Calculated properties

We ran HSE on Ru₂CoCu [R3̄m] (remark: doubtful) and found that its net magnetic moment is 1.1 μB per atom. When FeCo2AlC [P4/mmm] (-2% biaxial strain in the (100) plane) is calculated with GGA-PBEsol, the net magnetic moment is 0.2 μB per atom.